- orthorhombic LuO3 (Cmcm), -2% (001) biaxial strain: r2SCAN meta-GGA lowest Γ-point phonon frequency excluding acoustic modes (imaginary reported as negative) -316.2 1/cm
- tetragonal Al3Co4Ge (P4/mmm), -2% (001) biaxial strain: GGA-PBEsol lowest Γ-point phonon frequency excluding acoustic modes (imaginary reported as negative) 110.7 1/cm
- tetragonal CoMo (P4/mmm), -1% (001) biaxial strain: HSE06 hybrid DFT lowest Γ-point phonon frequency excluding acoustic modes (imaginary reported as negative) 177.0 1/cm
- triclinic Bi3AgS6 (P-1), +0.8% [010] uniaxial strain: GGA-PBEsol lowest Γ-point phonon frequency excluding acoustic modes (imaginary reported as negative) 28.63 1/cm